First-principles data

formula	case	method	remark	result
the aqueous cleavage of the Si-C bond of SiF3-CH3 (a cluster model of a low-k organosilicate) by water	4 further explicit waters, in pure water, associative path	DLPNO-CCSD(T)/CBS//B3LYP-D4 plus ωB97M-V/SMD solvation	this method missed its lab check	Gibbs free energy of association of the separated reactants into the reactant complex at 25 °C 30.2 kJ/mol; ΔG‡(TS1) vs. separated reactants (Si–O formation, 25 °C) 48.2 kJ/mol; G_rel of the 1st intermediate (adduct, T = 25 °C, referenced to separated reactants) 38.3 kJ/mol; G(TS2) − G(separated reactants) for H transfer at 25 °C 45.5 kJ/mol; ΔG(IM2) relative to isolated reactants (adduct, T = 25 °C) 48.0 kJ/mol; Gibbs energy of the third transition state relative to the separated reactants (Si-C breaks and H transfer, 25 °C) 165.2 kJ/mol
aqueous cleavage of the Si-Cl bond of Si(OSiH3)3-Cl (a cluster model of SiO2 with leftover Cl) by F⁻	3 further explicit waters, etchant at 1 mol/L, associative path	r²SCAN-D4/SMD//B3LYP-D4	this method missed its lab check	Gibbs free energy of association of the separated reactants into the reactant complex at 25 °C 40.6 kJ/mol; free energy of the adduct intermediate relative to the isolated reactants at 25 °C -2.2 kJ/mol; Gibbs energy of the Si–Cl cleavage transition state (TS2) at 25 °C measured from the reactants at infinite separation 10.0 kJ/mol; Gibbs free energy of the product complex relative to the separated reactants at 25 °C -47.4 kJ/mol
Si–O bond cleavage by H2O in the PSG cluster model Si(OH)₃-OPO(OH)₂ in aqueous solution	3 further explicit waters, in pure water, associative path	ωB97M-V/SMD//B3LYP-D4	this method missed its lab check	Gibbs free energy of association of the separated reactants into the reactant complex at 25 °C -18.6 kJ/mol; G_rel of the 1st intermediate (adduct, T = 25 °C, referenced to separated reactants) 16.5 kJ/mol; G(TS2) − G(separated reactants) for H transfer at 25 °C 28.2 kJ/mol; ΔG(IM2) relative to isolated reactants (adduct, T = 25 °C) 19.2 kJ/mol; G(TS3, Si-O breaking) − ΣG(isolated reactants) at 25 °C 19.3 kJ/mol; Gibbs free energy of the product complex relative to the separated reactants at 25 °C -16.4 kJ/mol
the aqueous cleavage of the Si-N bond of Si(NHSiH3)2(NH2)-NH2 (a cluster model of silicon nitride) by F⁻	3 further explicit waters, etchant at 1 mol/L, associative path	r²SCAN-D4/SMD//B3LYP-D4	this method missed its lab check	Gibbs free energy of association of the separated reactants into the reactant complex at 25 °C 19.6 kJ/mol; ΔG‡(TS1) vs. separated reactants (Si–F formation, 25 °C) 50.2 kJ/mol; G_rel of the 1st intermediate (adduct, T = 25 °C, referenced to separated reactants) 35.4 kJ/mol; ΔG(IM2) relative to isolated reactants (adduct, T = 25 °C) 20.9 kJ/mol; G(TS3, Si-N breaking) − ΣG(isolated reactants) at 25 °C 51.2 kJ/mol; Gibbs free energy of the product complex relative to the separated reactants at 25 °C -11.0 kJ/mol
aqueous cleavage of the Ga-O bond of Ga(OH)2(H2O)-OSn(OH)3 (a cluster model of an oxide of In, Ga, Zn or Sn, such as IGZO or ITO) by HF2⁻	3 further explicit waters, etchant at 1 mol/L, a path on which the metal first binds the new group	ωB97M-V/C-PCM//B3LYP-D4	this method missed its lab check; includes the metal's uptake of water; the metal may hold too few waters; forms with a further bridge, which can be much lower, were left out	Gibbs free energy of association of the separated reactants into the reactant complex at 25 °C -71.3 kJ/mol; ΔG_TS1 referenced to the separate reactants (Ga–F bond making and H transfer, T = 25 °C) -68.3 kJ/mol; ΔG(INT) relative to isolated reactants (bond unbroken, new metal-bound group other than H₂O, T = 25 °C) -95.5 kJ/mol; Gibbs energy of the Ga–O cleavage transition state (TS2) at 25 °C measured from the reactants at infinite separation -74.5 kJ/mol; Gibbs free energy of the product complex relative to the separated reactants at 25 °C -104.8 kJ/mol
wet chemical oxidation of the In-Sb bond in InSb (cluster model In(OH)₂(H₂O)-SbH₂) by aqueous H₂O₂	3 further explicit waters, etchant at 1 mol/L, multistep oxidation	ωB97M-V/SMD//B3LYP-D4	this method missed its lab check; includes the metal's uptake of water; the metal may hold too few waters	Gibbs free energy of association of the separated reactants into the reactant complex at 25 °C -5.7 kJ/mol; ΔG‡(TS1) relative to separated reactants (In–O formation + 2 H transfers, 25 °C) 24.8 kJ/mol; ΔG(INT) relative to isolated reactants (bond unbroken, new metal-bound group other than H₂O, T = 25 °C) -5.6 kJ/mol; Gibbs free energy of the product complex relative to the separated reactants at 25 °C -291.0 kJ/mol
the aqueous cleavage of the Ti-O bond of Ti(OH)2F-OTi(OH)3 (a cluster model of TiO2) by H3PO4	3 further explicit waters, etchant at 1 mol/L, a path on which the metal first binds the new group	ωB97M-V/SMD//B3LYP-D4	this method missed its lab check; includes the metal's uptake of water; the metal may hold too few waters; forms with a further bridge, which can be much lower, were left out	Gibbs free energy of association of the separated reactants into the reactant complex at 25 °C 8.5 kJ/mol; ΔG‡(TS1) vs. separated reactants (Ti–O formation, 25 °C) 10.2 kJ/mol; ΔG for forming the first intermediate, with the bond unbroken and a new non-water ligand on the metal, from the separate reactants at 25 °C -25.6 kJ/mol; G(TS2) − G(separated reactants) for H transfer at 25 °C 1.7 kJ/mol; second-intermediate free energy referenced to the free reactants (bond not yet broken, entering group other than water bonded to the metal, 25 °C) -14.1 kJ/mol; Gibbs free energy of the product complex relative to the separated reactants at 25 °C 12.9 kJ/mol
aqueous Si(NH₂)₃-NHBH₂ + H₃PO₄ reaction (Si–N cleavage, SiBN cluster model)	3 further explicit waters, etchant at 1 mol/L, associative path	ωB97M-V/C-PCM//B3LYP-D4	this method missed its lab check	Gibbs free energy of association of the separated reactants into the reactant complex at 25 °C 0.7 kJ/mol; ΔG_TS1 referenced to the separate reactants (Si–O bond making and H transfer, T = 25 °C) 33.1 kJ/mol; G_rel of the 1st intermediate (adduct, T = 25 °C, referenced to separated reactants) -61.4 kJ/mol; G(TS2) − G(separated reactants) for H transfer at 25 °C 49.4 kJ/mol; ΔG(IM2) relative to isolated reactants (adduct, T = 25 °C) 51.1 kJ/mol; G(TS3, Si-N breaking) − ΣG(isolated reactants) at 25 °C 51.6 kJ/mol
Si–N bond cleavage in Si(NH₂)₃-NHCH₃ (a cluster model of SiCN) by F⁻ in aqueous solution	3 further explicit waters, etchant at 1 mol/L, associative path	LC-ωPBE-D3(BJ)/SMD//B3LYP-D4	this method missed its lab check	Gibbs free energy of association of the separated reactants into the reactant complex at 25 °C 28.8 kJ/mol; ΔG‡(TS1) vs. separated reactants (Si–F formation, 25 °C) 80.3 kJ/mol; G_rel of the 1st intermediate (adduct, T = 25 °C, referenced to separated reactants) 62.2 kJ/mol; ΔG(IM2) relative to isolated reactants (adduct, T = 25 °C) 38.6 kJ/mol; G(TS3, Si-N breaking) − ΣG(isolated reactants) at 25 °C 65.3 kJ/mol; Gibbs free energy of the product complex relative to the separated reactants at 25 °C 10.9 kJ/mol
the aqueous cleavage of the B-O bond of [B(OH)3-OH]⁻ by HF	3 further explicit waters, etchant at 1 mol/L, dissociative path	LC-ωPBE-D3(BJ)/SMD//B3LYP-D4	this method missed its lab check	Gibbs free energy of association of the separated reactants into the reactant complex at 25 °C 5.9 kJ/mol; Gibbs energy of the first transition state relative to the separated reactants (B-O breaks, 25 °C) 14.7 kJ/mol; ΔG of INT relative to isolated reactants at 25 °C (bond broken, vacated site empty) -22.0 kJ/mol; G_rel(TS2) at 25 °C (B–F bond making, isolated reactants = 0) 7.1 kJ/mol; Gibbs free energy of the product complex relative to the separated reactants at 25 °C -20.7 kJ/mol
H₃PO₄-mediated Sn–O bond scission in aqueous Sn(OH)₃-OSn(OH)₂CH₃ (a molecular model of a tin-oxo photoresist)	3 further explicit waters, etchant at 1 mol/L, a path on which the metal first binds the new group	ωB97M-V/SMD//B3LYP-D4	this method missed its lab check; includes the metal's uptake of water; the metal may hold too few waters; forms with a further bridge, which can be much lower, were left out	Gibbs free energy of association of the separated reactants into the reactant complex at 25 °C -35.2 kJ/mol; ΔG‡(TS1) vs. separated reactants (Sn–O formation, 25 °C) -27.8 kJ/mol; ΔG(INT) relative to isolated reactants (bond unbroken, new metal-bound group other than H₂O, T = 25 °C) -87.1 kJ/mol; Gibbs free energy of the product complex relative to the separated reactants at 25 °C -34.9 kJ/mol
rupture of the Si–Cl bond in SiCl₂(OH)-Cl on reaction with F⁻ in aqueous medium	3 further explicit waters, etchant at 1 mol/L, associative path	r²SCAN-D4/SMD//B3LYP-D4	this method missed its lab check	Gibbs free energy of association of the separated reactants into the reactant complex at 25 °C -0.8 kJ/mol; ΔG‡(TS1) vs. separated reactants (Si–F formation, 25 °C) 32.8 kJ/mol; free energy of the adduct intermediate relative to the isolated reactants at 25 °C -35.4 kJ/mol; Gibbs energy of the Si–Cl cleavage transition state (TS2) at 25 °C measured from the reactants at infinite separation -33.7 kJ/mol; Gibbs free energy of the product complex relative to the separated reactants at 25 °C -69.7 kJ/mol
aqueous cleavage of the Si-Si bond of Si(OSiH3)(SiH3)(OH)-SiH3 (a cluster model of silicon with oxygen) by F⁻	3 further explicit waters, etchant at 1 mol/L, associative path	DLPNO-CCSD(T)/CBS//B3LYP-D4 plus ωB97M-V/SMD solvation	this method missed its lab check	Gibbs free energy of association of the separated reactants into the reactant complex at 25 °C 22.4 kJ/mol; ΔG‡(TS1) vs. separated reactants (Si–F formation, 25 °C) 55.1 kJ/mol; free energy of the adduct intermediate relative to the isolated reactants at 25 °C 31.5 kJ/mol; ΔG(TS2) vs. separated reactants (Si-Si breaks, H transfer, 25 °C) 48.6 kJ/mol; Gibbs free energy of the product complex relative to the separated reactants at 25 °C -81.9 kJ/mol
hydrolysis of the Si–O bond of Si(OH)F₂-OH in aqueous solution	3 further explicit waters, in pure water, associative path	DLPNO-CCSD(T)/CBS//B3LYP-D4 plus ωB97M-V/SMD solvation	this method missed its lab check	Gibbs free energy of association of the separated reactants into the reactant complex at 25 °C 8.8 kJ/mol; ΔG‡(TS1) vs. separated reactants (Si–O formation, 25 °C) 28.6 kJ/mol; free energy of the adduct intermediate relative to the isolated reactants at 25 °C 22.2 kJ/mol; G_rel of the second TS (Si–O bond rupture with 2 H transfers, 25 °C, isolated reactants = 0) 77.6 kJ/mol; Gibbs free energy of the product complex relative to the separated reactants at 25 °C 8.6 kJ/mol
B–F bond rupture in [BF₃-F]⁻ on reaction with OH⁻ under aqueous conditions	3 further explicit waters, etchant at 1 mol/L, direct path with no adduct	ωB97M-V/SMD//B3LYP-D4	this method missed its lab check; continuum solvation is poor at so high a charge	Gibbs free energy of association of the separated reactants into the reactant complex at 25 °C 33.8 kJ/mol; activation free energy with respect to the isolated reactants at 25 °C (B–F scission with B–O formation and H transfer) 189.2 kJ/mol; Gibbs free energy of the product complex relative to the separated reactants at 25 °C -10.8 kJ/mol
aqueous Al(OH)₂(H₂O)-SbH₂ + HCl reaction (Al–Sb cleavage, AlSb cluster model)	3 further explicit waters, etchant at 1 mol/L, its parts already together, a path on which the metal first binds the new group	LC-ωPBE-D3(BJ)/SMD//B3LYP-D4	this method missed its lab check; includes the metal's uptake of water; the metal may hold too few waters	Gibbs free energy of association of the separated reactants into the reactant complex at 25 °C -14.8 kJ/mol; ΔG‡(TS1) vs. separated reactants (Al–Cl formation, 25 °C) -5.7 kJ/mol; ΔG for forming the first intermediate, with the bond unbroken and a new non-water ligand on the metal, from the separate reactants at 25 °C -30.5 kJ/mol; Gibbs energy of the Al–Sb cleavage transition state (TS2) at 25 °C measured from the reactants at infinite separation 11.6 kJ/mol; Gibbs energy of the second intermediate relative to the separated reactants (with the bond broken and a new group other than water on the metal, 25 °C) -3.5 kJ/mol; G_rel of the 3rd TS (H transfer, T = 25 °C, zero at separated reactants) -3.6 kJ/mol
the aqueous cleavage of the Si-O bond of Si(OH)-O at a bridgehead of the cage Si(OSiH2O)3SiH (a cluster model of SiO2) by HF with H3O⁺	3 further explicit waters, etchant at 1 mol/L, its parts already together, associative path	ωB97M-V/SMD//B3LYP-D4	this method missed its lab check	Gibbs free energy of association of the separated reactants into the reactant complex at 25 °C 34.5 kJ/mol; ΔG_TS1 referenced to the separate reactants (Si–F bond making and H transfer, T = 25 °C) 69.9 kJ/mol; free energy of the adduct intermediate relative to the isolated reactants at 25 °C 52.4 kJ/mol; ΔG_TS2 (Si-O breaking + H transfer, T = 25 °C, relative to the free reactants) 53.0 kJ/mol; Gibbs free energy of the product complex relative to the separated reactants at 25 °C 5.3 kJ/mol
HF-induced Si–O bond scission in Si(CH₃)(OH)₂–OSiH₃ (low-k OSG cluster model) in water	3 further explicit waters, etchant at 1 mol/L, associative path	LC-ωPBE-D3(BJ)/SMD//B3LYP-D4	this method missed its lab check	Gibbs free energy of association of the separated reactants into the reactant complex at 25 °C 16.5 kJ/mol; ΔG_TS1 referenced to the separate reactants (Si–F bond making and H transfer, T = 25 °C) 76.1 kJ/mol; G_rel of the 1st intermediate (adduct, T = 25 °C, referenced to separated reactants) 66.2 kJ/mol; ΔG(IM2) relative to isolated reactants (adduct, T = 25 °C) 49.1 kJ/mol; Gibbs free energy of the product complex relative to the separated reactants at 25 °C 13.2 kJ/mol
water-induced Si–Ge bond scission in aqueous Si(GeH₃)₂F-GeH₃ (a molecular model of SiGe)	3 further explicit waters, in pure water, associative path	LC-ωPBE-D3(BJ)/SMD//B3LYP-D4	this method missed its lab check	Gibbs free energy of association of the separated reactants into the reactant complex at 25 °C 20.3 kJ/mol; ΔG‡(TS1) relative to separated reactants (Si–O formation + 2 H transfers, 25 °C) 68.0 kJ/mol; G_rel of the 1st intermediate (adduct, T = 25 °C, referenced to separated reactants) 68.7 kJ/mol; Gibbs energy of the Si–Ge cleavage transition state (TS2) at 25 °C measured from the reactants at infinite separation 97.8 kJ/mol; G_rel of intermediate 2 after bond scission and attachment of a new group to the center (25 °C, reference: separated reactants) 83.9 kJ/mol; ΔG(separated reactants → TS3) at 25 °C with 2 H transfers in TS3 79.7 kJ/mol
aqueous cleavage of the Si-O bond of Si(CH2NH2)(OH)2-OSiH3 (a cluster model of a low-k film or a silane's monolayer) by water (helped by H3PO4)	3 further explicit waters, etchant at 1 mol/L, associative path	r²SCAN-D4/SMD//B3LYP-D4	this method missed its lab check	Gibbs free energy of association of the separated reactants into the reactant complex at 25 °C -55.6 kJ/mol; ΔG‡(TS1) vs. separated reactants (Si–O formation, 25 °C) -14.8 kJ/mol; G_rel of the 1st intermediate (adduct, T = 25 °C, referenced to separated reactants) -17.8 kJ/mol; G(TS2) − G(separated reactants) for H transfer at 25 °C -10.3 kJ/mol; ΔG(IM2) relative to isolated reactants (adduct, T = 25 °C) -11.2 kJ/mol; TS3 free energy vs. free reactants (H transfer with Si-O bond rupture, 25 °C) -6.1 kJ/mol
the aqueous cleavage of the Si-N bond of Si(OH)3-NH2 (a cluster model of silicon nitride) by HF with HCl	3 further explicit waters, etchant at 1 mol/L, its parts already together, associative path	ωB97M-V/SMD//B3LYP-D4	this method missed its lab check	Gibbs free energy of association of the separated reactants into the reactant complex at 25 °C -29.3 kJ/mol; ΔG_TS1 referenced to the separate reactants (Si–F bond making and H transfer, T = 25 °C) -15.6 kJ/mol; free energy of the adduct intermediate relative to the isolated reactants at 25 °C -56.5 kJ/mol; Gibbs energy of the Si–N cleavage transition state (TS2) at 25 °C measured from the reactants at infinite separation -40.3 kJ/mol; Gibbs free energy of the product complex relative to the separated reactants at 25 °C -116.6 kJ/mol
aqueous Ge–Ge bond scission in the Ge model cluster Ge(GeH₃)₂(OH)–GeH₃ by HF	3 further explicit waters, etchant at 1 mol/L, direct path with no adduct	ωB97M-V/C-PCM//B3LYP-D4	this method missed its lab check	Gibbs free energy of association of the separated reactants into the reactant complex at 25 °C 20.5 kJ/mol; Gibbs energy of the first transition state relative to the separated reactants (Ge-F forms, Ge-Ge breaks and 2 H transfers, 25 °C) 152.6 kJ/mol; G(intermediate) − G(separated reactants) at 25 °C (bond broken, new group on the center) 143.6 kJ/mol; Gibbs free energy of the product complex relative to the separated reactants at 25 °C 18.2 kJ/mol
Si-O bond-breaking step in wet etching of low-k SiCOH (modeled by the Si(CH₃)₃-OSiH₃ cluster) by aqueous OH⁻	3 further explicit waters, etchant at 1 mol/L, associative path	DLPNO-CCSD(T)/CBS//B3LYP-D4 plus ωB97M-V/SMD solvation	this method missed its lab check	Gibbs free energy of association of the separated reactants into the reactant complex at 25 °C 37.8 kJ/mol; ΔG‡(TS1) vs. separated reactants (Si–O formation, 25 °C) 76.5 kJ/mol; free energy of the adduct intermediate relative to the isolated reactants at 25 °C 66.5 kJ/mol; Gibbs energy of the Si–O cleavage transition state (TS2) at 25 °C measured from the reactants at infinite separation 70.3 kJ/mol; Gibbs free energy of the product complex relative to the separated reactants at 25 °C 2.3 kJ/mol
wet chemical oxidation of the Si-Ge bond in SiGe (cluster model Si(GeH₃)(OH)₂-GeH₃) by aqueous Cl₂	3 further explicit waters, etchant at 1 mol/L, one-step oxidation	ωB97M-V/C-PCM//B3LYP-D4	this method missed its lab check	Gibbs free energy of association of the separated reactants into the reactant complex at 25 °C 18.9 kJ/mol; Gibbs energy at 25 °C of the activated complex (forming Si···Cl and Ge···Cl, breaking Si···Ge and Cl···Cl) minus that of the isolated reactants 85.6 kJ/mol; Gibbs free energy of the product complex relative to the separated reactants at 25 °C -355.7 kJ/mol
aqueous cleavage of the Si-H bond of Si(OSiH3)3-H (a cluster model of silicon's native oxide) by HF with H3O⁺	3 further explicit waters, etchant at 1 mol/L, its parts already together, associative path	r²SCAN-D4/SMD//B3LYP-D4	this method missed its lab check	Gibbs free energy of association of the separated reactants into the reactant complex at 25 °C 41.9 kJ/mol; ΔG‡(TS1) relative to separated reactants (Si–F formation + 2 H transfers, 25 °C) 70.9 kJ/mol; free energy of the adduct intermediate relative to the isolated reactants at 25 °C 66.0 kJ/mol; free energy of the Si–H cleavage/H-transfer transition state TS2 at 25 °C relative to the reactants at infinite separation 83.5 kJ/mol; Gibbs free energy of the product complex relative to the separated reactants at 25 °C -70.8 kJ/mol
Si–O scission in SiO₂ by F⁻(aq) with NH₄⁺(aq) (cluster model: Si(OSiH₃)₂(OH)-OSiH₃)	3 further explicit waters, etchant at 1 mol/L, its parts already together, associative path	LC-ωPBE-D3(BJ)/SMD//B3LYP-D4	this method missed its lab check	Gibbs free energy of association of the separated reactants into the reactant complex at 25 °C 19.5 kJ/mol; ΔG‡(TS1) vs. separated reactants (Si–F formation, 25 °C) 47.1 kJ/mol; free energy of the adduct intermediate relative to the isolated reactants at 25 °C 31.4 kJ/mol; Gibbs energy of the Si–O cleavage transition state (TS2) at 25 °C measured from the reactants at infinite separation 75.3 kJ/mol; Gibbs free energy of the product complex relative to the separated reactants at 25 °C 30.8 kJ/mol
HF₂⁻ attack on a SiH₃-SnH₃ cluster representing SiGeSn with Si–Sn bond rupture in aqueous medium	3 further explicit waters, etchant at 1 mol/L, associative path	LC-ωPBE-D3(BJ)/SMD//B3LYP-D4	this method missed its lab check	Gibbs free energy of association of the separated reactants into the reactant complex at 25 °C 30.0 kJ/mol; ΔG‡(TS1) vs. separated reactants (Si–F formation, 25 °C) 66.2 kJ/mol; G_rel of the 1st intermediate (adduct, T = 25 °C, referenced to separated reactants) 61.3 kJ/mol; G_rel of intermediate 2 after bond scission and attachment of a new group to the center (25 °C, reference: separated reactants) 64.9 kJ/mol; Gibbs free energy of intermediate 3 (bond cleaved, new group on the central atom) relative to the separated reactants at 25 °C 54.7 kJ/mol; ΔG_TS4 relative to the sum of the isolated reactants (H transfer, T = 25 °C) 61.3 kJ/mol
combined attack of H₃PO₄(aq) and H₃O⁺(aq) that cleaves the Si–N bond in silicon nitride modeled as the cluster Si(OH)₃-N(SiH₃)₂	3 further explicit waters, etchant at 1 mol/L, its parts already together, associative path	r²SCAN-D4/SMD//B3LYP-D4	this method missed its lab check	Gibbs free energy of association of the separated reactants into the reactant complex at 25 °C 8.6 kJ/mol; ΔG‡(TS1) vs. separated reactants (Si–O formation, 25 °C) 52.1 kJ/mol; free energy of the adduct intermediate relative to the isolated reactants at 25 °C 21.5 kJ/mol; Gibbs energy of the Si–N cleavage transition state (TS2) at 25 °C measured from the reactants at infinite separation 28.3 kJ/mol; Gibbs free energy of the product complex relative to the separated reactants at 25 °C -25.0 kJ/mol
breaking of the germanium–germanium bond in GeH(SiH₃)₂-GeH₃ (a molecular model of SiGe) by the OH⁻ ion in water	3 further explicit waters, etchant at 1 mol/L, direct path with no adduct	ωB97M-V/C-PCM//B3LYP-D4	this method missed its lab check	Gibbs free energy of association of the separated reactants into the reactant complex at 25 °C 46.7 kJ/mol; G_TS1 − ΣG(isolated reactants) at 25 °C (forming Ge–O and breaking Ge–Ge with H transfer) 83.4 kJ/mol; G(intermediate) − G(separated reactants) at 25 °C (bond broken, new group on the center) 75.9 kJ/mol; G(TS2) − G(separated reactants) for H transfer at 25 °C 105.9 kJ/mol; Gibbs free energy of the product complex relative to the separated reactants at 25 °C 53.4 kJ/mol
the aqueous cleavage of the Si-N bond of Si(CH3)(OH)2-NHSiH3 (a cluster model of SiCN) by acid hydrolysis with H3O⁺	3 further explicit waters, etchant at 1 mol/L, associative path	LC-ωPBE-D3(BJ)/SMD//B3LYP-D4	this method missed its lab check	Gibbs free energy of association of the separated reactants into the reactant complex at 25 °C 22.0 kJ/mol; ΔG‡(TS1) vs. separated reactants (Si–O formation, 25 °C) 44.2 kJ/mol; free energy of the adduct intermediate relative to the isolated reactants at 25 °C 28.5 kJ/mol; ΔG_TS2 (Si-N breaking + H transfer, T = 25 °C, relative to the free reactants) 41.4 kJ/mol; Gibbs free energy of the product complex relative to the separated reactants at 25 °C -27.4 kJ/mol
water-induced Ge–Sn bond scission in aqueous GeH₃-SnH₃ (a molecular model of GeSn)	3 further explicit waters, in pure water, direct path with no adduct	ωB97M-V/C-PCM//B3LYP-D4	this method missed its lab check	Gibbs free energy of association of the separated reactants into the reactant complex at 25 °C 34.9 kJ/mol; G(intermediate) − G(separated reactants) at 25 °C (bond broken, new group on the center) 147.1 kJ/mol; G(TS2) − G(separated reactants) for H transfer at 25 °C 142.5 kJ/mol; Gibbs free energy of the product complex relative to the separated reactants at 25 °C 58.8 kJ/mol
aqueous oxidation of the Si-H bond of Si(OSiH3)(SiH3)2-H (a cluster model of silicon's native oxide) by peracetic acid	3 further explicit waters, etchant at 1 mol/L, multistep oxidation	LC-ωPBE-D3(BJ)/SMD//B3LYP-D4	this method missed its lab check	Gibbs free energy of association of the separated reactants into the reactant complex at 25 °C 24.2 kJ/mol; ΔG‡(TS1) relative to separated reactants (Si–O formation + 2 H transfers, 25 °C) 65.8 kJ/mol; free energy of the adduct intermediate relative to the isolated reactants at 25 °C 56.4 kJ/mol; ΔG(TS2) vs. separated reactants (O–H formation, Si–H and O–O scission, H transfer, 25 °C) 117.9 kJ/mol; Gibbs free energy of the product complex relative to the separated reactants at 25 °C -420.9 kJ/mol